Simulation summary

| crystal | space group | system | method | remark | bulk modulus K [GPa] |
|---|---|---|---|---|---|
| Sc2TlRbTe4 | P-6m2 | - | SevenNet-0 (machine-learned potential) | - | 27 |
| Ti2TaSi2C5 | P3m1 | - | PBEsol | - | 191 |
| AgNi2AlTe4 | I-42m | - | r²SCAN | - | 61 |
| Sn4AgAuNi2 | P2/m | - | PBEsol | - | 106 |
| AlCuCo3Ti | Amm2 | - | MACE-MPA-0 (machine-learned potential) | - | 164 |
| Al2CdGeO6 | P-3m1 | - | MACE-MPA-0+D3(BJ) (machine-learned potential) | - | 127 |
| HgCdZn5O7 | R3m | - | MACE-MPA-0 (machine-learned potential) | - | 111 |
| CdAg2GeS3Se | Cm | - | MACE-MPA-0 (machine-learned potential) | - | 49 |
| ZrTe2 | R-3m | - | rev-vdW-DF2 | - | 26 |
| ZnCoTi2 | P4/mmm | - | PBEsol | - | 155 |
| AlTa2V3 | P4/mmm | constrained to the V3W2Al lattice | PET-OMat-S (machine-learned potential) | - | 204 |
| CoPtNi2 | P4/mmm | - | PBEsol | - | 236 |
| Ga3InLa4O12 | P-1 | - | HSE06 | - | 171 |
| ZrSe2 | R-3m | constrained to the SnSe2 lattice | LDA | - | 35 |
| Ag5Co | Cmmm | - | PBEsol | not the ground state | 126 |
| CaBi2SnO6 | P-6m2 | - | SevenNet-l3i5 (machine-learned potential) | - | 110 |